DFT results

crystal  space group  case  functional  remark  result
cubic Sc$_{2}$O$_{3}$  -  nitrogen–nitrogen complex (N$_{\mathrm{O}}$–N$_{\mathrm{O}}$), charge +2, C2 symmetry, local vibrational mode: the only one, mainly a stretch of N-N  RPBE at r²SCAN's lattice  its lab check passed, but had no case like this  harmonic frequency ω 1435 cm⁻¹
hexagonal La2O3  P-3m1  N on O's site next to Si on La's site, charge 0, at a 4-fold site of O, C1 but nearly Cs symmetry, local vibrational mode: the highest of 5, mainly a stretch of Si-N  PBEsol at r²SCAN's lattice  its lab check passed, but had no case like this  harmonic frequency ω 845 cm⁻¹
α-cristobalite SiO$_{2}$(101) with a single-silanol density of 4.9 nm⁻²  -  loss peak (mostly the antisymmetric N-C stretch of CH3 bonded to N) in the infrared difference spectrum (after less before, reacting groups only, field normal to the surface, 20 cm-1 line width) of the step O-Mo(NMe2)3* → O-MoH(NMe2)2* + MeN=CH2 (earlier: Mo(NMe2)4 binds at O-H and loses NMe2 as HNMe2), 1.6 nm² cell  r²SCAN+rVV10  such values missed their lab check in r2SCAN+rVV10; the product may have lower forms  harmonic frequency ω 1163 cm⁻¹
clean, 2×1-reconstructed (001) face of germanium  -  band of the Ge-H stretch of GeH bonded to three Ge (one mode per cell) at the reacting site after the step SiH2Cl2(g) → SiHCl2* + H* (at the two atoms of one dimer (bare Ge and bare Ge)), 2.6 nm² cell  DFT-PBEsol  the product may have lower forms  harmonic frequency ω 1985 cm⁻¹
wurtzite GaN  -  boron–arsenic complex (B$_{\mathrm{Ga}}$–As$_{\mathrm{N}}$), charge 0, Cs symmetry, local vibrational mode: the 2nd highest of 5  RPBE at r²SCAN's lattice  may lie within the host's longitudinal optical band  harmonic frequency ω 770 cm⁻¹
hydroxylated monoclinic HfO$_{2}$(001) slab carrying 7.6 bridging OH groups per square nanometer  -  band of the bend of OH bonded to two Hf (the 4th highest in wavenumber of 5 such; 2 modes per cell) at the reacting site after the step O-H* + (O)2HfCl2* → (O)3HfCl* + HCl (earlier: HfCl4 binds at O-H and loses Cl as HCl, then the grafted group loses Cl as HCl to another O-H; one surface proton had also moved), 1.1 nm² cell  r²SCAN+rVV10  such values missed their lab check in r2SCAN+rVV10; the product may have lower forms  mean harmonic wavenumber weighted by IR intensity 829 cm⁻¹; harmonic wavenumber after deuteration (H → D) 615 cm⁻¹
bixbyite In$_{2}$O$_{3}$  Ia$\bar{3}$  oxygen–hafnium complex (O$_{\mathrm{i}}$–Hf$_{\mathrm{In}}$), charge -1, C1 symmetry, local vibrational mode: the 2nd highest of 5  PBEsol at r²SCAN's lattice  its lab check passed, but had no case like this  harmonic frequency calculated in the 80-atom host supercell with one k-point 692 cm⁻¹
a-Al$_{2}$O$_{3}$ terminated by OH at an areal density of 7.2 nm⁻²  -  band of the bend of OH bonded to Al (mixed with the Al-O stretch of O bonded to two Al and Hf; one mode per cell) at the reacting site after the step O-H* + HfCl4 → O-HfCl3* + HCl, 1.1 nm² cell  rev-vdW-DF2  such values missed their lab check in r2SCAN+rVV10; one small patch, and a learned potential made the glass; other bonds also changed, which the equation doesn't show; the product may have lower forms  harmonic frequency ω 729 cm⁻¹
clean TiN(100) slab  -  band of the rock of CH3 bonded to Si (mixed with the antisymmetric Si-C stretch of CH3 bonded to Si; the 2nd highest in wavenumber of 3 such; one mode per cell) at the reacting site after the step SiMe3Cl → SiMe3* + Cl*, 1.2 nm² cell  r²SCAN+rVV10  such values missed their lab check in r2SCAN+rVV10; the product may have lower forms  harmonic frequency ω 744 cm⁻¹
amorphous InGaZnO4 with 6.9 OH per nm²  -  band of the antisymmetric Sn-C stretch of CH3 bonded to Sn (2 modes per cell) at the reacting site before the step O-SnMe3* + H2O → O-SnMe2(OH)* + CH4 (earlier: SnMe4 binds at O-H and loses Me as CH4), 1.2 nm² cell  r²SCAN+rVV10  such values missed their lab check in r2SCAN+rVV10; one small patch, and a learned potential made the glass  mean harmonic wavenumber weighted by IR intensity 539 cm⁻¹; harmonic wavenumber after deuteration (H → D) 491 cm⁻¹
β-Ga2O3  C2/m  N on O's site next to Ti on Ga's site, charge 0, at a 3-fold site of O and a 6-fold site of Ga, Cs symmetry, local vibrational mode: the only one, mainly a stretch of Ti-N  HSE06 at r²SCAN's lattice  its lab check passed, but had no case like this  harmonic frequency ω 935 cm⁻¹
β-Si$_{3}$N$_{4}$(0001) (NH$_{2}$: 6.0 nm⁻², NH: 6.0 nm⁻²)  -  band of the symmetric Si-N stretch of NH bonded to two Si (mixed with the rock of CH3 bonded to Si; symmetric Si-C stretch of CH3 bonded to Si; one mode per cell) at the reacting site after the step N-H* + SiMe3Cl → N-SiMe2Cl* + CH4, 1.5 nm² cell  DFT-PBEsol  such values missed their lab check in r2SCAN+rVV10; the product may have lower forms; less sure, as it couples to atoms that were held  harmonic frequency ω 702 cm⁻¹